Computed values

- ScGeSi in Cmcm: linear response in r2SCAN EPC constant λ (r2SCAN, SOC-corrected where applicable) 0.43
- CaF2-type nickel disilicide: linear response in r2SCAN EPC constant λ (r2SCAN, SOC-corrected where applicable) 0.27
- YMg4Pd in Pmma: linear response in r2SCAN EPC constant λ (r2SCAN, SOC-corrected where applicable) 0.29
- ZrGeSi in Cmcm, spin-orbit: if heavy: linear response in r2SCAN EPC constant λ (r2SCAN, SOC-corrected where applicable) 0.20
- MoNi5Cu2 in No. 139, spin-orbit: if heavy: linear response in r2SCAN EPC constant λ (r2SCAN, SOC-corrected where applicable) 0.32
- La2InGa2 in Cmmm: linear response in r2SCAN EPC constant λ (r2SCAN, SOC-corrected where applicable) 0.55
- MgAg2Cd in No. 225: linear response in r2SCAN EPC constant λ (r2SCAN, SOC-corrected where applicable) 0.29
- Sc4BS3 in No. 166, spin-orbit: if heavy: linear response in r2SCAN EPC constant λ (r2SCAN, SOC-corrected where applicable) 0.92